First-principles data

Task: estimate the MACE-MPA-0 (machine-learned potential) result for TaTiSi (P4/nmm) (remark: doubtful: the cell is unstable against strain in DFT).
Answer: B<sub>0</sub> 163 GPa

Q: What does HISS give for Y2Ni2O7 (Fd-3m)?
A: The B<sub>0</sub> is 233 GPa.

Task: estimate the GGA-PBEsol result for Rb5RhSeO2 (P4/mmm).
Answer: B<sub>0</sub> 23 GPa

Q: What does PET-OMat-S (machine-learned potential) give for CoNi3 (I4/mmm)?
A: The B<sub>0</sub> is 192 GPa.

Task: estimate the GGA-PBEsol result for Hf<sub>3</sub>Pd<sub>5</sub> (P4/mmm).
Answer: B<sub>0</sub> 179 GPa

Task: estimate the r²SCAN result for YInCO (R-3m).
Answer: B<sub>0</sub> 137 GPa

Task: estimate the MACE-MPA-0 (machine-learned potential) result for FeGaO<sub>4</sub> (P2<sub>1</sub>/c) (remark: not the ground state).
Answer: B<sub>0</sub> 118 GPa

Task: estimate the r²SCAN result for Ni2AuAl (P4/mmm).
Answer: B<sub>0</sub> 181 GPa

Q: What does EAM (force field) give for FeNiCu<sub>2</sub> (P4mm)?
A: The B<sub>0</sub> is 138 GPa.

Q: What does PET-OMat-S (machine-learned potential) give for Sc2S2Te (Immm)?
A: The B<sub>0</sub> is 44 GPa.

Task: estimate the PET-OMAD-S (machine-learned potential) result for Cd<sub>3</sub>Be<sub>2</sub>STe<sub>4</sub> (Cm).
Answer: B<sub>0</sub> 49 GPa

Task: estimate the SevenNet-l3i5 (machine-learned potential) result for Rh<sub>3</sub>Pd<sub>2</sub> (R-3m).
Answer: B<sub>0</sub> 205 GPa